Calculations on Y3NiIn5 (P-62m) with DFT-PBEsol (remark: without LO-TO splitting) yield a top zone-centre optical mode of 174 1/cm.